Q: What does DFT (LDA) give for the (100) surface plane of RuCuAl₄ (I422) (6.0 Å film)?
A: The surface energy per unit area is 2.06 J/m².

Task: estimate the PBE+D3(BJ) result for the (010) surface plane of SnGeO₄ (P2₁/c) (9.4 Å film) (remark: doubtful: it includes the strain energy of another functional's geometry).
Answer: surface energy per unit area 1.25 J/m²

Task: estimate the revPBE result for the (100) surface plane of MoFeGa (I4mm) (5.7 Å film) (remark: doubtful: it includes the strain energy of another functional's geometry).
Answer: surface energy per unit area 2.16 J/m²

Task: estimate the PBE+D3(BJ) result for the (110) surface of Rb4HCl3 (P4/mmm) (16.1 Å film) (remark: doubtful: it includes the strain energy of another functional's geometry).
Answer: surface energy per unit area 0.18 J/m²

Task: estimate the DFT-PBE result for the (100) surface plane of IrNiSi₂ (Pmn2₁) (5.2 Å film).
Answer: surface energy per unit area 1.91 J/m²

Q: What does DFT-PBE give for the (101̄0) surface plane of epsilon-TaN (P6̄2m) (7.5 Å film) (remark: doubtful: it includes the strain energy of another functional's geometry)?
A: The surface energy per unit area is 2.91 J/m².

Task: estimate the DFT-r2SCAN result for the (111) surface plane of L12 LaPd₃ (12.2 Å film).
Answer: surface energy per unit area 1.21 J/m²

Q: What does RPBE give for the (0001) surface plane of karelianite (V₂O₃) (9.5 Å film) (remark: doubtful: it includes the strain energy of another functional's geometry)?
A: The surface energy per unit area is 1.31 J/m².

Q: What does DFT-r2SCAN give for the (11-20) surface of Al4C2Si (R-3m) (5.3 Å film) (remark: doubtful: it includes the strain energy of another functional's geometry)?
A: The surface energy per unit area is 1.34 J/m².

Q: What does DFT-PBEsol give for the (100) surface of rutile MgF2 (P42/mnm) (9.3 Å film)?
A: The surface energy per unit area is 0.77 J/m².

Q: What does DFT-r2SCAN give for the (100) surface plane of HfZrO₄ (Cmmm) (10.2 Å film)?
A: The surface energy per unit area is 1.32 J/m².

Task: estimate the DFT (LDA) result for the (100) surface of GeSc2SeTe3 (Imm2) (8.6 Å film).
Answer: surface energy per unit area 0.38 J/m²

Task: estimate the DFT-PBEsol result for the (0001) surface plane of W₄Re (R3̄m) (9.1 Å film).
Answer: surface energy per unit area 3.91 J/m²

Task: estimate the PET-MAD-S 1.6 (machine-learned potential) result for the (001) surface plane of B27 TiSi (7.5 Å film).
Answer: surface energy per unit area 2.56 J/m²

Q: What does PET-MAD-S 1.6 (machine-learned potential) give for the (001) surface plane of SnS₂ (Fd3̄m) (5.2 Å film)?
A: The surface energy per unit area is 0.39 J/m².

Task: estimate the DFT-PBE result for the (110) surface plane of MgSc₂Al (Fm3̄m) (7.3 Å film) (remark: doubtful: it includes the strain energy of another functional's geometry).
Answer: surface energy per unit area 1.24 J/m²

Q: What does DFT-PBEsol give for the (101̄0) surface plane of HfN (P6₃/mmc) (5.4 Å film)?
A: The surface energy per unit area is 2.29 J/m².

Q: What does PET-MAD-S 1.6 (machine-learned potential) give for the (100) surface plane of Sc₅InN₆ (C2/m) (4.8 Å film)?
A: The surface energy per unit area is 3.29 J/m².

Task: estimate the rigid-ion Morse (force field) result for the (100) surface plane of α-PbO2-type GeO₂ (8.7 Å film).
Answer: surface energy per unit area 2.82 J/m²

Task: estimate the PET-MAD-S 1.6 (machine-learned potential) result for the (100) surface of Ti2SeS (Imm2) (9.9 Å film).
Answer: surface energy per unit area 1.40 J/m²

Q: What does DFT-r2SCAN give for the (001) surface plane of Ti₂NbN₃ (Immm) (4.5 Å film) (remark: doubtful: it includes the strain energy of another functional's geometry)?
A: The surface energy per unit area is 2.91 J/m².

Task: estimate the MACE-MPA-0 (machine-learned potential) result for the (110) surface plane of Pb₃S₂Se (I4/mmm) (9.0 Å film).
Answer: surface energy per unit area 0.23 J/m²

Q: What does CHGNet 0.3.0 (machine-learned potential) give for the (010) surface of FeNiB2 (Amm2) (8.6 Å film)?
A: The surface energy per unit area is 1.54 J/m².

Q: What does PBE+D3(BJ) give for the (001) surface plane of Na₃PS₄ (I4̄3m) (17.3 Å film) (remark: doubtful: it includes the strain energy of another functional's geometry)?
A: The surface energy per unit area is 0.49 J/m².